monoclinic gallium sesquioxide, (O_i–Ge_Ga) defect complex, in its lowest form at each charge; hybrid DFT (HSE06) (remark: not checked against measurements); ΔE^f (q = -1, EF = Ev, hydrostatic, ΔV/V0 = -1.5%): 184 meV; ΔE^f (q = -1, EF = Ev, hydrostatic, ΔV/V0 = +1.5%): -185 meV; strain-induced shift in formation energy under +2% in-plane biaxial strain on (001), q = -1, EF = E_VBM: -443 meV; formation energy relative to the unstrained crystal at -1% strain under [100] uniaxial stress, charge -1, Fermi energy at the valence band edge: 4 meV; formation energy relative to the unstrained crystal at +1% strain under [100] uniaxial stress, charge -1, Fermi energy at the valence band edge: -7 meV
reaction 3 [Al(N(CH3)2)3]2(g) + Ru(CO)5(g) → RuAl6(s) + 9 HN(CH3)2(g) + 9 CH3NCH2(g) + 5 CO(g); optB88-vdW//rev-vdW-DF2 (remark: this method missed its lab check, putting depositions too far uphill); reaction energy without zero-point or thermal corrections: 23.67 eV; Gibbs free energy of reaction at 200 °C and 1 bar partial pressure of each gas: 7.40 eV; Gibbs free energy of reaction at 300 °C and 1 bar partial pressure of each gas: 4.29 eV; Gibbs free energy of reaction at 400 °C and 1 bar partial pressure of each gas: 1.21 eV
copper [Fm-3m], (111) cleavage through a layer of substitutional Mn on Cu sites, 4.52 Mn per nm² or 1 per 4 primitive cells of the plane, neutral cell, cut between atomic planes 2.06 Å apart, with Mn on the relaxed surface after cleaving; DFT (r2SCAN); q_Bader(Mn): 0.66 e; shortest manganese-copper distance: 2.542 Å; signed perpendicular distance Δz of Mn above the outermost atom of the host: 0.28 Å; local magnetic moment on Mn: 4.03 Bohr magnetons
Si(111), with one CH3 on each top Si atom, etch step (*Si)3Si(CH3) + HCl(g) → (*Si)2SiCl(CH3) + *SiH (HCl breaking the Si-Si back bond), 1.15 nm² cell; rev-vdW-DF2//r2SCAN+rVV10 (remark: not checked against measurements); energy change on adsorption of the intact reactant (negative if bound): -0.13 eV; ΔE_rxn from isolated reactants to product: 0.95 eV